Computed values

Ge on the Al site at the (112)[1-10] symmetric tilt grain boundary in θ-CuAl2, most stable site, one solute atom per 0.83 nm² by r²SCAN → nearest Cu neighbor distance of the Ge solute 2.43 angstrom, nearest Al neighbor distance of the Ge solute 2.62 angstrom, net atomic charge of the Ge solute (Bader) -1.00 e, Voronoi volume of the Ge solute 17.5 Å³